Computed values

AlCl₃* → AlCl₂* + Cl* step on Al-terminated RuAl(100) at an acetylacetonate (acac) precoverage of 2.5 nm⁻², 1.61 nm² cell, acac: acetylacetonate by harmonic transition-state theory on rev-vdW-DF2 (remark: this method missed its lab check on clean surfaces' barriers; the saddle has no imaginary mode on a rigid slab; any barrier to entering the layer is left out; may be too fast, as any rise to the separated fragments isn't counted) -> decadic logarithm of the reactive sticking coefficient at 300 °C in the absence of blocking by the layer 0.0
polar orthorhombic (Pca21) ZrO₂ with Sn on 6.25% of the cation sites, single-domain (001) epitaxial film at -2% in-plane biaxial strain, single Zr₃₀Sn₂O₆₄ SQS, 1 ∥ long axis, 3 ∥ polarization defined relative to the fluorite phase by DFT-LDA (remark: not checked against measurements) -> d33,f along the film normal -3.20 pm/V
(CH₃)₂NNH₂(ads) → N(CH₃)₂(ads) + NH₂(ads) on Cp-precovered Ru(0001) (1.9 (Cp) per nm²), cell cross-section 1.59 nm^2 by harmonic transition-state theory on RPBE//rev-vdW-DF2 (remark: may be too fast, as any rise to the separated fragments isn't counted; the reactant is unbound in this method, so this means little) -> 200 °C forward rate constant, log10(k/s⁻¹) 9.2, 300 °C forward rate constant, log10(k/s⁻¹) 9.9, 400 °C forward rate constant, log10(k/s⁻¹) 10.4
low quartz (SiO₂), Zr_{Si}-Fᵢ, charge 0, spin 1/2, about C1 symmetry, nucleus: F with 1 O at 2.05 Å, 1 Zr at 2.07 Å and 1 Si at 2.34 Å, part of the defect, 2.05 Å from the atom with the most spin by r²SCAN on HSE06 geometries -> atomic spin population (Voronoi partitioning) 0.230 electrons
CH₃CH₂O(ad) on a Mo(110) slab preloaded with 2.3 acac ligands per nm², 1.75 nm² cell, acac: acetylacetonate by r²SCAN+rVV10//rev-vdW-DF2 (remark: the same calculation in rev-vdW-DF2 missed its lab check on clean surfaces; the layer has a lower arrangement that the search missed; the clean surface's cell may differ in width) -> adsorption energy penalty vs. the clean surface (positive = weaker binding) 0.12 eV
amorphous InGaZnO4, O vacancy holding one H (charge 0; as H on metal; the missing O was bonded to 2 In and 1 Zn; nearest metals In at 2.0 Å, In at 2.0 Å, Zn at 2.2 Å, Ga at 2.9 Å and Ga at 3.0 Å) by LAK on r²SCAN geometries (remark: not checked against measurements; a learned potential made the glass; it may ionize in a larger cell; this form is never the stable one in HSE06) -> standard deviation of the full EPR spectrum due to In, Ga and H hyperfine splittings 293.7 mT, rms EPR linewidth ΔB_rms (whole pattern, In, Ga and H hyperfine structure, top-contributing nucleus left out) 137.7 mT, effective fraction of the ~170-atom cell over which the spin is delocalised (participation ratio) 0.056
NH₃-aided aqueous reaction of water with the In₂O₃ model cluster In(OH)₂(H₂O)-OIn(OH)₂(H₂O) that breaks the In–O bond, extra explicit H2O: 3, etchant: 1 mol/L, reaction type: hydrolysis by ωB97M-V/C-PCM//B3LYP-D4 (remark: this method missed its lab check; rough, as its top isn't a saddle; the metal has fewer neighbors than in many solids, so may react far more easily than its film; the metal may hold too few waters; ωB97M-V's barriers on metals are below measured ones; forms with a further bridge, which can be much lower, were left out) -> effective activation Gibbs energy at 25 °C (maximum rise above the lowest preceding minimum, reactants included) 44.8 kJ/mol, lg(k/s⁻¹) per bond from Eyring theory at 25 °C and c(etchant) = 1 mol/L 4.9
Sr-doped polar orthorhombic Hf₀.₅Zr₀.₅O₂ (Pca2₁) with Sr on 3.12% of cation sites and charge-compensating vacancies on 1.56% of O sites, uniform switching with polar-spacer interchange, (001) film, ε_biax = -1%, one quasirandom Zr₁₆Hf₁₅SrO₆₃ cell by DFT (PBEsol) (remark: not checked against measurements) -> ferroelectric switching barrier 58.8 meV per formula unit, end-point energy difference of the switching path (final minus initial) at fixed dopant arrangement 23.1 meV per formula unit, Ps = ΔP/2 along the c axis 52.6 μC/cm²
antipolar Pbca-HfO₂ with 6.25% of the host cations replaced by magnesium and 6.25% by molybdenum, cell and ions relaxed to zero stress, single Hf₂₈Mg₂Mo₂O₆₄ SQS cell by r²SCAN+rVV10 (remark: not checked against measurements) -> calculated band-gap energy (counting any defect levels) 2.17 eV
dissociation of adsorbed SiH₂Cl₂ into adsorbed SiH₂Cl and adsorbed Cl on the Si-terminated (111) surface of NiSi₂ precovered with 8.7 Cl per nm², cell cross-section 1.15 nm^2 by r²SCAN+rVV10//rev-vdW-DF2 (remark: the same calculation in rev-vdW-DF2 missed its lab check on clean surfaces' barriers; the surface itself rearranges; the layer rearranges into a higher form than its reference, and a lower one may exist; the barrier may be too high, as the path starts above the reactants' lowest state) -> activation barrier for the back reaction starting from separately adsorbed products 1.53 eV
ZnTe, point defect V_{Zn}, spin magnetic moments of 1 and 0 μB in charge states -1 and -2, respectively by HISS (remark: such values missed their lab check) -> Eem for electron capture at q = -1 (vertical, if radiative) 1.81 eV, vertical excitation energy from the VBM to the defect level, initial charge state -1 0.82 eV
adsorbed Al(C₂H₅)₂I → adsorbed Al(C₂H₅)₂ + adsorbed I on η2-CuAl(001) with Al/Cu termination, lattice axes labelled so that b < c < a by r²SCAN+rVV10//rev-vdW-DF2 (remark: this method puts whole depositions too far uphill) -> reaction energy with each species adsorbed separately 0.11 eV
4H-SiC [P63mc], interstitial Cr, 4H polytype, charge +1, 1 unpaired electron, no free-carrier scattering, 1e20 defects/cm³, averaged over directions by r²SCAN + T-matrix and Boltzmann transport (remark: this method missed its lab check on dopants that give free carriers; the defect's scattering is probably a little low; leaves out scattering by the defect's spin or reorientation) -> lattice thermal conductivity reduction at 300 K 48 %, 1/κ_defective − 1/κ_pristine at 300 K 2.1 m K/kW
free-standing monolayer h-BN with a Stone-Wales defect, 72-atom periodic sheet by r²SCAN+rVV10 -> net spin moment 0.00 Bohr magnetons, radius of the widest straight channel through the sheet (to the nuclei) 1.51 Å, out-of-plane buckling 1.70 Å, largest displacement of an atom as the defect relaxes 0.92 Å
zinc-blende BP [F-43m, no. 216], point defect Zr_{B}, defect charge +1, Zr relaxes away from the ideal site by HSE06 (partly with r²SCAN force constants) + T-matrix (remark: not checked against measurements; from a small supercell, whose images affect the defect strongly) -> lowest resonance frequency in phonon scattering from the phase shifts, including broad resonances 4.2 THz
HBr-treated MoO₃(010) (alpha phase, bare before treatment, 5.4 molecules adsorbed per nm²), removal of one surface atom as H2O(g), 1.29 nm^2 surface supercell by RPBE//r²SCAN+rVV10 (remark: not checked against measurements; a rebuilt layer, which a real surface needn't reach; an upper bound; the slab may be too thin) -> ΔE_removal at the most favorable site found, with any ligands drawn from the surface 1.31 eV
monoclinic HfO₂ [P2₁/c, no. 14], Nb_{Hf}-Si_{Hf}, charge -2, spin 1/2, about C1 symmetry, nucleus: O with 3 Hf at 2.07 to 2.15 Å, 6.22 Å from the atom with the most spin by DD-PBE0 on HSE06 geometries (remark: may be spin-contaminated) -> Fermi contact hyperfine coupling a_iso of ¹⁷O 27.3 MHz, anisotropic ¹⁷O hyperfine coupling constant b (A∥ = a + 2b) 3.93 MHz, quadrupolar coupling constant χ of oxygen-17 0.93 MHz, atomic spin population (Voronoi partitioning) -0.041 electrons
RhSi [Pnma, no. 62], vacancy-assisted Cd migration, substitutional on the Si site, paired with a Si vacancy, b < a < c setting, chemical potentials limited by the elemental phases or spontaneous vacancy formation, competing compounds neglected by RPBE on r²SCAN geometries (remark: the same calculation in r2SCAN missed its lab check; diffusion in real samples may be far faster) -> Rh-rich activation energy for diffusion via equilibrium vacancies 1.86 eV, Si-rich activation energy for diffusion via equilibrium vacancies 3.44 eV
Ge, C_{Ge}-N_{Ge}, at the measured lattice, charge 0, spin 1/2, about C3v symmetry, nucleus: Ge with 4 Ge at 2.45 Å, 7.51 Å from the atom with the most spin, mean of 3 alike by PBEsol on HSE06 geometries -> atomic spin population (Voronoi partitioning) 0.008 electrons
amorphous InZnO_x (In/Zn = 1/1), Zn atom (bonded to 4 O at 1.89 to 2.09 Å), quenched structure 7, no defects by HSE06 on r²SCAN geometries (remark: such values missed their lab check; a learned potential made the glass) -> nuclear quadrupole coupling constant C_Q of ⁶⁷Zn 28.5 MHz
an extra Ir atom in organosilicate glass (SiCOH) with one methyl group to each Si, charge -1, Fermi level at mid-gap, mean over cells' lowest sites by DD-PBE0 on r²SCAN geometries (remark: not checked against measurements; the glass is a bond-switching model) -> insertion energy relative to an isolated Ir atom -0.79 eV
In-Ga-Zn oxide (amorphous, 2:1:3 metal atomic ratio), Ga atom (bonded to 4 O; to 5 O without the defect; 2.61 Å from the defect) at interstitial H (charge -1; as a hydroxyl; nearest metals Zn at 2.4 Å, Ga at 2.5 Å, Ga at 2.5 Å, Ga at 2.6 Å and Zn at 3.3 Å) by HSE06 on r²SCAN geometries (remark: such values missed their lab check; a learned potential made the glass; metals trap two of the electrons, and in HSE06 such forms are almost never as stable as charge +1; includes a lasting rearrangement of the glass) -> ⁷¹Ga C_Q -12.1 MHz
In-Ga-Zn oxide (amorphous, 5:1:3 metal atomic ratio), O atom (bonded to 4 In; 3.04 Å from the defect) at interstitial H (charge -1; as H on metal; nearest metals In at 2.0 Å, In at 2.0 Å, Zn at 2.6 Å, Zn at 3.0 Å and Ga at 3.2 Å) by LAK on r²SCAN geometries (remark: such values missed their lab check; a learned potential made the glass; usually not the lowest form at this charge) -> ¹⁷O NMR quadrupolar coupling parameter C_Q -2.26 MHz
iridium (100) surface, bare before adsorption, with 13.6 × 10¹⁴ Cl atoms/cm² adsorbed, removal of one surface atom as IrCl3(g), 1.18 nm^2 surface supercell by rev-vdW-DF2//r²SCAN+rVV10 (remark: not checked against measurements; a rebuilt layer, which a real surface needn't reach; an upper bound) -> ΔE_removal at the most favorable site found, with any ligands drawn from the surface 4.13 eV
hydroxylated (0001) surface of α-Al₂O₃ at a bridging OH coverage of 15.3 nm⁻², band of the O-H stretch of OH bonded to two Al (the higher in wavenumber of 2 such; 3 modes per cell) at the reacting site before the step O-H* + SiPh(OMe)3 → O-SiPh(OMe)2* + MeOH, supercell cross-section 1.4 nm² by DFT (PBEsol) -> mean bond length ⟨r⟩ of the stretching bonds 0.968 Å
gas-phase reaction Hf(CH3O)3Cp + SiH(OSiH3)3 → HfH(CH3O)3 + Si(OSiH3)3(cyclo[CHCHCHCHCH]), second reactant: a molecular model of a hydride; surface modeled: silica by PBE0-D3(BJ)//ωB97X-D3(BJ) (remark: not checked against measurements; the saddle lies below the separated products; another of the model's groups binds in the highest saddle, which may lie too low) -> activation enthalpy ΔH‡ at 298 K for the singlet pathway from isolated reactants 90.6 kJ/mol
a 2-atom Al cluster on bare RuO2(110), lowest form found, unreacted with the surface by r²SCAN+rVV10 (remark: this method missed its lab check; rests on an intact structure that is metastable against reacting with the surface; the slab's magnetism may be an artefact) -> island binding energy per atom with respect to well-separated adatoms (> 0 if bound) 0.32 eV, energy required to detach a single atom from the cluster onto the bare surface as an isolated adatom 0.64 eV, formation energy per metal atom (reference: bulk metal) -1.53 eV, mean adsorption energy per atom relative to free atoms (positive = exothermic) 5.27 eV
SiO₂ film on the Si(110) substrate, O atom (bonded to 3 Si at 1.76 to 1.81 Å; 2.4 Å from the defect's centre; 0.3 Å into the Si from the interface) at interstitial H (charge +1; 0.1 Å into the amorphous SiO2 from the interface) in a stack by HSE06 ΔSCF (remark: atoms' shifts narrowly missed their lab check; one small model of the interface; atoms move off their sites; includes this model's interface dipole) -> O 1s chemical shift from the average binding energy in the bulk-like region of the amorphous SiO₂ in the absence of the defect 1.29 eV
gaseous TeF2, name: tellurium difluoride by G0W0@ωB97X-D3(BJ)//ωB97X-D3(BJ) (remark: not checked against measurements) -> electron binding energy of occupied level 8, numbered downward from the highest with degenerate levels taken together 36.6 eV
zinc-blende Si₀.₅Ge₀.₅, point defect Co_{Si}, an ordered alloy, charge 0, spin 1/2, about C3v symmetry, nucleus: Co with 4 Ge at 2.35 to 2.40 Å, part of the defect and with the most spin by hybrid DFT (HSE06) (remark: not checked against measurements; may be spin-contaminated) -> quadrupolar coupling constant CQ of ⁵⁹Co -46.2 MHz, η_EFG 0.00
In-Ga-Zn oxide (amorphous, 2:1:2 metal atomic ratio), O atom (bonded to 1 In, 2 Ga and 1 Zn; 2.57 Å from the defect) at an O vacancy with one H 3.5 Å away (charge -1; as H on metal; the missing O was bonded to 2 In and 1 Zn; the metals nearest to the vacant site are In at 1.6 Å, Zn at 1.7 Å, Zn at 1.8 Å, In at 3.6 Å and Zn at 4.0 Å) by HSE06 on r²SCAN geometries (remark: such values missed their lab check; a learned potential made the glass; metals trap two of the electrons, and in HSE06 such forms are almost never as stable as charge +1) -> ¹⁷O NMR quadrupolar coupling parameter C_Q 1.87 MHz
TaN [Fm-3m, no. 225], cleavage fracture on (111) planes, cut between planes 1.27 Å apart, Ta-terminated on one side and N-terminated on the other, reconstructed in a 3.11 × 5.38 Å cell by PBEsol on rescaled r²SCAN geometries (remark: not checked against measurements; in r2SCAN the structure is unstable, or nearly so, even before it's strained; may depend on the slab's thickness; the slab may have begun to change phase, so it may depend on the thickness; the clean faces are a reconstruction, which may need heat to form; the slab has begun to turn into another phase) -> Griffith work of fracture after relaxation (both fracture surfaces together, lowest-energy structure identified by r2SCAN) 2.41 J/m2